Compound; Case; Functional; Remark; Result
aqueous cleavage of the Ge-Ge bond of Ge(GeH3)(OH)2-GeH3 (a cluster model of germanium) by acid hydrolysis with H3O⁺; microsolvated by 3 additional H2O, c(etchant) = 1 mol/L, direct path without an adduct; LC-ωPBE-D3(BJ)/SMD//B3LYP-D4; "this method missed its lab check; the change with temperature is unreliable; probably too high, as the hydronium must stay beside the bond; ωB97M-V's barriers for Ge and SiGe are far above those from measured etch rates"; "log10 of the pseudo-first-order Eyring rate constant per bond in s⁻¹ at 80 °C and 1 mol/L etchant -17.5; log10 of the pseudo-first-order Eyring rate constant per bond in s⁻¹ at 160 °C and 1 mol/L etchant -13.9"
cleavage by HF2⁻ in water of the Si–N bond of a corner SiF-NH unit in the silicon nitride cage cluster Si4(NH)6 with its remaining corners capped by H; associative attack at 1 molar etchant, with 3 more water molecules included explicitly; LC-ωPBE-D3(BJ)/SMD//B3LYP-D4; "this method missed its lab check; the change with temperature is unreliable; ωB97M-V's Si-N barriers are far below those from measured etch rates"; log10 of the pseudo-first-order Eyring rate constant per bond in s⁻¹ at 80 °C and 1 mol/L etchant 6.2